[optB86b-vdW] Y2ScGe2 (P4/mbm): computed electronic band gap = 0.00 eV
[r²SCAN] strontium magnesium tantalate (P-3m1): density = 6.84 g/cm³, energy above the convex hull of competing phases = 10 meV atom⁻¹, cohesive energy of the solid = 6.55 eV atom⁻¹
[r²SCAN] Sc3CdN (Pm-3m): modulus of rigidity = 88 GPa, Young's modulus = 209 GPa
[r²SCAN] Ca4CdSe5 (R3m): bulk modulus B0 = 37 GPa
[r2SCANh] Cu2Ti3V(PO4)6 (P1): average volume per atom = 12.2 Å3/atom
[r²SCAN] Zn3TeS2 (Imm2): net magnetic moment μ = 0.00 Bohr magnetons per atom
[r2SCAN+rVV10] KNaPtTe2 (Cmc2_1): average volume per atom = 30.9 Å3/atom
[r²SCAN] PtAg2 (P-3m1): modulus of rigidity = 49 GPa, Young's modulus = 134 GPa